Simulation summary

[r2SCAN+SOC] Cd3ZnS3Te [P3m1], (11-20) surface, 8.3 Å film (remark: doubtful: it includes the strain energy of another functional's geometry): surface energy = 0.2 J/m²
[GAM] AuAg₅ [P6̄2m], (101̄0)-oriented surface, 8.6 Å film (remark: doubtful): work function = 4.0 eV
[HSE06] Co₂NiAl₃ [P3m1], (112̄0)-oriented surface, 6.7 Å film (remark: doubtful: it includes the strain energy of another functional's geometry): surface energy = 1.5 J/m²
[r²SCAN] Ba₃MnSb₂O₆ [P3̄m1], (101̄0)-oriented surface, 10.0 Å film: ionization potential = 3.1 eV
[r²SCAN] LaTiAlGe₂ [I4̄m2], (100)-oriented surface, 10.2 Å film: surface energy = 1.4 J/m²
[r²SCAN] chalcopyrite copper gallium disulfide [I4̄2d], substitutional iron on the gallium site, 1 in 8: net spin moment of the cell = 5 μB, largest spin moment on one atom = 3.592 μB
[PBEsol] ordered CdS₀.₇₅Se₀.₂₅ [P3m1], neutral cadmium vacancy defect (site 3 of 4), 32-atom cell, from the pure elements: formation energy = 3.7 eV
[r²SCAN] marcasite-type nickel diselenide [Pnnm]: density of states within about 0.2 eV of the Fermi level = 0.597 states/eV per atom
[PBEsol] Mg₂Ir₅CuB₂ [P4/mbm], substitutional platinum on the iridium site (4-fold site), 1 in 20: substitution energy = -0.2 eV
[HSE06] G-phase Ti₆Co₇Al₁₆, neutral antisite cobalt on the titanium sublattice, 29-atom cell: density of states within about 0.4 eV of the Fermi level = 0.330 states/eV per atom
[r²SCAN] NbAu4 [I4/m], (101) surface, 10.5 Å film: mean distance to the nearest neighbour = 2.771 Å, distance between the film's outermost nuclei = 9.646 Å, shortest distance between two atoms = 2.713 Å
[LDA] Zr4Bi3 [I-43d], Sn substituting for Bi, 1 in 12 (remark: doubtful: it includes the strain energy of another functional's geometry): substitution energy = -0.4 eV
[PBEsol] Ni4AuS8 [F-43m], In substituting for Au, 1 in 4: density of states within about 0.4 eV of the Fermi level = 0.578 states/eV per atom
[HSE06+D3(BJ)] Sc₂I₃ [C2/m]: theoretical widest gap near the Fermi level = 0.882 eV, theoretical gap between filled and empty levels = 0.882 eV
[HSE06] Sr₄GeSeI₂ [P2/m], neutral germanium vacancy defect, 32-atom cell (remark: doubtful: the k-mesh, or the interpolation on it, may be too coarse): theoretical widest gap near the Fermi level = 0.565 eV
[HSE06] monoclinic tungsten diphosphide, neutral interstitial carbon atom, 36-atom cell, W-rich (remark: doubtful: it includes the strain energy of another functional's geometry): formation energy = 3.5 eV